With r2SCAN molecular dynamics, we obtain for the recoil ejection of HfF from the surface of initially bare monoclinic HfO2(-111), then modified (O replaced by 2 F: 5.3 per nm²) (kick along the outward normal to the group HfF as a whole, which has 3 Hf-O and 4 Hf-F bonds to the surface and whose Hf lies 1.86 Å below the highest atom, 1.31 nm² cell at 0 K) (remark: not checked against measurements) an est. post-escape outward K.E. of HfF3O (recoil energy 29.27 eV) of 9.41 eV.